Task: estimate the HSE06+D3 result for PtSe8Sn2Zr (P2/m) (at 2 GPa).
Answer: calculated E_gap 0.66 eV

Task: estimate the HISS result for AlInNi2Ta2 (P-4m2).
Answer: mean atomic volume 16.3 Å3/atom

Q: What does TASK give for Ag2MnCl4 (I-4)?
A: The magnetic moment per atom is 0.71 μ_B/atom.

Task: estimate the r2SCAN meta-GGA result for AuMo2 (I4/mmm) (at 10 GPa).
Answer: ΔV/V_0 -3.739 %